| Formula | Symmetry | Theory | Calculated E$_{gap}$ [eV] | lab value |
|---|---|---|---|---|
| GaInP$_2$ | P3m1 | LDA | 0.53 | Ga0.5In0.5P (alloy, F-43m): band gap 1.98 eV |